Computed values

Compound; Symmetry; System; Method; Remark; Result
bare (-111) surface of monoclinic ZrO2; -; "Cl atom (in Cl3Ge; bonded to Ge) of reacted GeCl4 (split into Cl3Ge (on O and Zr) and Cl (on Zr)), coverage 0.75 × 10¹⁴ cm⁻²"; PBEsol ΔSCF on r2SCAN+rVV10 geometries; "not checked against measurements; other products may be lower"; Cl 2p3/2 XPS chemical shift referenced to the Cl atom bonded to Ge in the free GeCl4 molecule -1.07 eV
AlAs (F-43m) with Sn on 1.56% of the Al sites (3.4×10²⁰ cm⁻³); -; periodic array of neutral dopants, at the undoped r2SCAN lattice, no spin-orbit coupling; DFT-r2SCAN; "the same calculation in HSE06 missed its lab check; its carriers are neither clearly free nor bound"; calculated bandgap shift upon doping, measured between the host-like band edges -0.010 eV
amorphous In-Ga-Zn oxide (In:Ga:Zn = 5:1:6); -; "H atom (neighbours Zn at 1.73 Å (which has 3 O), In at 2.06 Å (5 O); nearest O at 2.51 and 2.67 Å) at an O vacancy holding one H (charge 0; as H on metal; the missing O was bonded to 2 In and 2 Zn; nearest metals Zn at 1.9 Å, In at 2.0 Å, In at 2.0 Å, Zn at 2.3 Å and Zn at 3.1 Å)"; LAK on r2SCAN geometries; "a learned potential made the glass; it may ionize in a larger cell; this form is never the stable one in HSE06"; site-projected s spin magnetisation (PAW sphere) 0.023 electrons
Al(N(CH3)2)3 adsorbed on Al-terminated θ-CuAl2(001) precovered with 2.2 hfac per nm²; -; 1.83 nm² cell, hfac: hexafluoroacetylacetonate; r2SCAN+rVV10//rev-vdW-DF2; "the same calculation in rev-vdW-DF2 missed its lab check on clean surfaces; the surface itself rearranges; the layer rearranges into a higher form than its reference, and a lower one may exist; the layer has a lower arrangement that the search missed; the search may have missed a lower arrangement of the layer"; adsorption energy E_ads (negative = bound) -1.77 eV
(01-12) surface of α-AlF3 at its hexacoordinate site; -; reaction Al* + 3 F* + SiBr4(g) → Al vacancy + AlF2Br(g) + SiFBr3(g) at a top Al atom (originally bonded to 6 F), 1.92 nm² surface cell; RPBE//r2SCAN+rVV10; r2SCAN+rVV10 missed its lab check on which materials etch; ΔE_rxn per atom removed (overall reaction) 3.05 eV
β-Si3N4; P63/m; Si on N's site next to Si on N's site, charge -1, spin 1/2, on the N site with 3 Si at a mean 1.73 Å and the N site with 3 Si at a mean 1.73 Å, about C1 symmetry, nucleus: Si with 3 N at 1.73 Å and 1 Si at 2.19 Å, 3.81 Å from the atom with the most spin; PBEsol on HSE06 geometries; this charge is never the stable one; integrated spin magnetization in the atom's Voronoi volume 0.013 electrons
3-atom Bi cluster supported on H-covered Ru(0001) (one full layer of H, all in fcc hollows); -; lowest-energy geometry found, no chemical reaction with the support; r2SCAN+rVV10; this method missed its lab check; per-atom atomization energy of the supported cluster, to free atoms and the bare surface 2.87 eV
am-InGaZnO4; -; "Zn atom (neighbours O at 1.98, 2.04, 2.11 and 2.14 Å; H at 1.69 Å; nearest metal In at 2.89 Å; 1.69 Å from the defect) at an O vacancy holding one H (charge -1; as H on metal; the missing O was bonded to 3 In and 1 Zn; nearest metals In at 2.1 Å, In at 2.1 Å, In at 2.4 Å, Zn at 2.4 Å and Zn at 3.0 Å)"; DFT-r2SCAN; "such values missed their lab check; a learned potential made the glass; it may ionize in a larger cell; metals trap two of the electrons, and in HSE06 such forms are almost never as stable as charge +1"; "zinc-67 quadrupolar coupling C_Q 13.0 MHz; η (EFG) 0.84"
SiO2 on polar-face GaN; -; "Ga dangling bond (backed by three N) with Si in place of the Ga (charge +1; spin moment 1 μB; 0.8 Å into the GaN from the interface at the Ga face (0001) of GaN; nearest its centre are Si at 0.0 Å, N at 1.8 Å and N at 1.8 Å) in a stack"; PBEsol on HSE06 geometries; "atoms' shifts narrowly missed their lab check; one small model of the interface"; "defect-induced initial-state N 1s binding-energy shift averaged over 3 atoms 1.8 Å from the defect center 0.98 eV; initial-state contribution to the defect-induced Ga 2p binding-energy shift ΔEB, averaged over 4 atoms 3.1 Å from the defect center (algebraically lower of 2 distinct shifts at that distance) 0.62 eV; change in Ga 2p binding energy on introducing the defect (initial-state model, single atom, higher in value of 2 kinds of site 3.1 Å from the defect centre) 0.70 eV; initial-state contribution to the defect-induced Ga 2p binding-energy shift ΔEB, averaged over 2 atoms 3.2 Å from the defect center (algebraically lower of 2 distinct shifts at that distance) 0.61 eV; change in Ga 2p binding energy on introducing the defect (initial-state model, single atom, higher in value of 2 kinds of site 3.2 Å from the defect centre) 0.66 eV; initial-state N 1s binding energy shift due to the defect, for a single atom 3.2 Å from the defect centre 0.45 eV"
interstitial H near the interface of amorphous Al2O3 on monolayer MoS2; -; 0.4 Å into the monolayer MoS2 from interface 2, bonded to 1 O at charge +1, bonded to 1 Al at charge -1; HSE06+D3(BJ); "one site in one model; one charge is only metastable; its depth differs with its charge; this method missed its lab check"; "thermodynamic charge transition level ε(+1/0) relative to the valence band maximum of monolayer MoS2 3.48 eV; (+1/0) defect level below EC of 1L MoS2 -1.36 eV; trap energy ET − EV for the +1/0 transition, with respect to the a-Al2O3 valence band 4.61 eV; energy from the +1/0 transition level up to the amorphous Al2O3 CBM 0.83 eV"
one Br atom on free-standing graphene with a Stone-Wales defect; -; -; rev-vdW-DF2 on r2SCAN+rVV10 geometries; barely checked against measurements; "binding energy at the most stable site (relative to the free atom, positive if bound) 1.08 eV; deepest-site energy with respect to half a Br2 molecule 0.15 eV; deepest-site energy referenced to an adatom on the defect-free sheet -0.22 eV"
product complex of the gas-phase ligand exchange Nb(N(CH3)2)5 + BH3 → NbH(N(CH3)2)4 + BH2N(CH3)2; -; in the singlet electronic state; PW6B95-D3(BJ)//ωB97X-D3(BJ); not checked against measurements; relative enthalpy at 298 K (vs. separated reactants) -170.4 kJ/mol